DFT results

* LaPd$_{4}$Ga (space group Cmmm, no. 65), Pb dopant on a Ga site, 1 in 6: DFT-r2SCAN substitution energy E$_{sub}$ 1.28 eV
* Ti$_{2}$VO$_{5}$ (space group C2/c, no. 15), Pb dopant on a Ti site, 1 in 8: vdW-DF-cx (remark: doubtful: it includes the strain energy of another functional's geometry) substitution energy E$_{sub}$ 5.60 eV
* zinc sulfide (space group P3m1, no. 156), C dopant on a S site (site 8 of 8), 1 in 24: DFT-PBEsol substitution energy E$_{sub}$ 6.07 eV
* La$_{2}$TaIr$_{3}$Si$_{4}$ (space group P$\bar{4}$m2, no. 115), W dopant on a Ta site, 1 in 4: optB86b-vdW (remark: doubtful: it includes the strain energy of another functional's geometry) substitution energy E$_{sub}$ 0.78 eV